Simulation summary

PET-OMat-S (machine-learned potential) predicts that CaInVF6 (P312) has a lowest zone-center optical phonon frequency (negative if imaginary) of 60.62 1/cm.
SevenNet-0+D3(BJ) (machine-learned potential) gives Ag2HgSiS2Se2 (Fmm2) an E_f of -0.30 eV per atom.
r2SCAN meta-GGA gives Ga2Ni4YLa (P-6m2) (+2.4% equibiaxial strain in (0001)) an atomic volume of 17.7 A^3/atom.
PET-MAD-S 1.6 (machine-learned potential) gives Mg2Ge2NSb3 (C2) an arithmetic mean of the Voigt and Reuss shear moduli of 21.73 GPa, a VRH Young's modulus of 57.30 GPa, a Poisson's ratio νH in the Hill approximation of 0.318, a longitudinal sound velocity vl (polycrystalline) of 4.107 km s⁻¹, an isotropic aggregate VS of 2.121 km s⁻¹ and a θD^el of 243.0 K.
optB88-vdW gives ReNb2S4Se2 (P3m1) (remark: doubtful) a spin polarization near the Fermi level of 3.05 %.
DFT (PBEsol) gives In3Sb2As (I-4m2) an atomic volume of 32.4 A^3/atom.
SCAN+rVV10 gives Al6N2P3As (P3m1) (+2% equibiaxial strain in (0001)) an E_strained − E_unstrained of 8.739 meV atom⁻¹ and an average in-plane stress (tensile positive) of 3.834 GPa.
MACE-MPA-0 (machine-learned potential) predicts that Y2NiGa (P4/mmm) has an E_f of -0.49 eV per atom.
DFT (PBEsol) predicts that KLiSn4Cl10 (I422) (at 1.5 GPa) has an orientationally averaged effective hole mass (harmonic average) of 1.028 mₑ.
MACE-MPA-0 (machine-learned potential) predicts that HfScRu (Pmmm) (+1.5% uniaxial strain along [010]) has an atomic volume of 18.8 A^3/atom.
HSE06 hybrid DFT gives VNa3Te4 (R3m) (under 6 GPa pressure) a theoretical direct band gap of 0.516 eV.
HSE06 hybrid DFT gives AlMg3Ba4 (P4/mmm) a theoretical VBM–CBM gap of 0.00 eV.
HSE06 hybrid DFT gives Co3MoW2 (Pmm2) (under 3 GPa pressure) an atomic volume of 12.7 A^3/atom.
DFT-LDA predicts that In4NiPd (P4/mmm) has a theoretical VBM–CBM gap of 0.00 eV.
DFT-LDA gives C10H8Br2Cl2N2Pd (P-1) (under 1 GPa pressure) (remark: doubtful) a me* of 6.38 mₑ.
HSE06 hybrid DFT predicts that Ga3In5P4As4 (Cm) (+1.5% equibiaxial strain in (010)) has a theoretical VBM–CBM gap of 0.80 eV.